DFT results

Na2LiTl2Br5 (C2/m) was studied in DFT (PBEsol), where its volume equals 28.7 Å³/atom.